First-principles data

Within vdW-DF3-opt2, the Au_Rh defect (13-fold site) in tetragonal YSc2Rh3 in P4/mmm (1 in 12) is found to have an electronic DOS in a window of about ±0.4 eV centered on the Fermi energy of 0.513 states/eV per atom.

Within hybrid DFT (HSE06), the (10-10) hexagonal Ti3Ni3Ge2Si surface in P-62m (16.0 Å film) (remark: doubtful: it includes the strain energy of another functional's geometry) is found to have a surface energy of 2.4 J/m².

Within DFT (PBEsol), Rb2NaMnH6 in P-3m1 (remark: without LO-TO splitting) is found to have a top zone-centre optical mode of 1578 cm^-1.

A slab cut parallel to the (11-20) plane of KScSe2 (about 14 Å thick (on the ordered crystal's own axes)) was studied in DFT (PBEsol), where its ionization energy equals 4.4 eV.

orthorhombic PdAg3 in Pmmn was studied in BLYP, where its volume equals 19 Å³/atom.

the (010) monoclinic Ag2CdSiS3Te surface in Cm (3.9 Å film) was studied in optB88-vdW (remark: doubtful: it includes the strain energy of another functional's geometry), where its surface energy equals 0.5 J/m².

The (001) surface of In2HfO5 in Cmcm (10.7 Å film) was studied in MACE-MPA-0+D3(BJ) (machine-learned potential), where its surface energy equals 1.3 J/m².

Within DD-r2SCANH, the Pt_Li defect in monoclinic Li2Ba2ZrS5 in C2/m (1 in 6) (remark: doubtful) is found to have a calculated largest energy gap near the Fermi level of 1.478 eV.

Within BEEF-vdW, the (311) cubic CuSn2 surface in Fm-3m (9.6 Å film) is found to have an electronic DOS in a window of about ±0.2 eV centered on the Fermi energy of 0.444 states/eV per atom.

Within DFT (r2SCAN), Sc4SnSbTe2 in P2/m is found to have a lattice parameter a of 7.214 angstrom, a lattice parameter b of 4.161 angstrom, a c lattice constant of 7.244 angstrom and a lattice parameter β (conventional cell) of 109.3 degrees.

Within vdW-DF, a (100) film of RuIn3 (about 10 Å thick, with Tl for the outermost In) (remark: doubtful) is found to have an E_vac − E_F of 3.7 eV.

tetragonal TaFe2Al in P4/mmm was studied in SCAN+rVV10, where its calculated energy gap between occupied and unoccupied states equals 0.000 eV.

Within DFT (PBEsol), the (10-10) trigonal Cs2UI6 surface in P-3m1 (14.3 Å film) is found to have an ionization energy of 4.0 eV.

The (110) surface of TaCo in Cmcm (12.7 Å film) was studied in hybrid DFT (HSE06), where its E_vac − E_F equals 4.1 eV.

Within DFT (r2SCAN), the Cd_Ga defect (site 2 of 4) in monoclinic Sr3Ga8 in C2/m (1 in 24) is found to have a lattice parameter a of 6.303 angstrom, a lattice parameter b of 26.03 angstrom, a c lattice constant of 4.389 angstrom, a mean distance between the dopant and its 3 nearest neighbours of 2.633 angstrom and a ΔV_atom/V_atom of 0.797 %.

the (101) tetragonal YGeS surface in P4/nmm (10.3 Å film) was studied in DFT (PBEsol) (remark: doubtful), where its electronic DOS in a window of about ±0.2 eV centered on the Fermi energy equals 0.202 states/eV per atom.

tetragonal V2Te in P4/nmm was studied in r2SCAN+D3(BJ), where its lattice parameter a equals 3.213 angstrom and its c lattice constant equals 10.36 angstrom.

The Ga_Sn defect (site 3 of 4) in trigonal TaSn4S7Se3 in P3m1 (1 in 12) was studied in r2SCAN+D3(BJ), where its electronic DOS in a window of about ±0.4 eV centered on the Fermi energy equals 0.214 states/eV per atom.

The Bi_Pt defect in tetragonal Sr2TiPtO6 in I4/m (1 in 4) was studied in DFT (PBEsol), where its energy of substitution equals 0.0 eV.

monoclinic Zn2SnAs3 in Cc was studied in PET-MAD-S 1.6 (machine-learned potential), where its bulk modulus B_0 equals 59 GPa.

Within BEEF-vdW, a neutral Ag vacancy (site 1 of 2) in LaAg4Zn8 in C2/m (26-atom cell) is found to have an electronic DOS in a window of about ±0.4 eV centered on the Fermi energy of 0.483 states/eV per atom.

Within DFT (LDA), As substituting for Ge (site 2 of 3) in Ge3Si3C8 in R3m (8.33% As) is found to have a calculated largest energy gap near the Fermi level of 0.366 eV and a calculated energy gap between occupied and unoccupied states of 0.000 eV.

AlInB4N2Sb4 in Cm was studied in DFT (PBEsol), where its E_form equals 0.1 eV/atom.

Within hybrid DFT (HSE06), tetragonal LaUAs2 in P4/mmm is found to have a calculated VBM–CBM gap of 0.0 eV.

A (100) film of Sc2Au2Zn3 (about 9 Å thick (on the ordered crystal's own axes), with Pt for the outermost Au) was studied in HISS, where its calculated VBM–CBM gap equals 0.0 eV.

Se substituting for N (site 1 of 4) in Hf3N2O3 in Cm (1 in 8) was studied in hybrid DFT (HSE06) (remark: doubtful: it includes the strain energy of another functional's geometry), where its energy of substitution equals 3.8 eV.

Within hybrid DFT (HSE06), the Bi_Sb defect in hexagonal La3CSb in P63/mmc (1 in 6) is found to have an energy of substitution of 0.3 eV.

orthorhombic Pd3CuAu4 in Cmmm was studied in OFR2 (remark: doubtful: it includes the strain energy of another functional's geometry), where its ΔH_mix relative to Pd3Cu5 (Cmmm) and Pd3Au5 (Cmmm) equals -5.579 meV atom⁻¹.

Within DFT (r2SCAN), the (001) monoclinic KAlS2 surface in C2/c (7.6 Å film) is found to have a surface energy of 0.6 J/m².

Within MS-B86bl, a neutral Sn vacancy (4-fold site) in Au4In3Sn2Sb in P3m1 (30-atom cell) is found to have an electronic DOS in a window of about ±0.4 eV centered on the Fermi energy of 0.378 states/eV per atom.

Within DFT (LDA), the (10-10) hexagonal Cd3S2Se surface in P63mc (7.3 Å film) is found to have a calculated E_g (direct) of 1.299 eV.

Within hybrid DFT (HSE06), the Te_Cl defect in trigonal Na3InCl6 in P-31c (1 in 24) is found to have a lattice parameter a of 6.999 angstrom, a c lattice constant of 12.68 angstrom, a mean distance between the dopant and its 4 nearest neighbours of 3.121 angstrom and a ΔV_atom/V_atom of 2.179 %.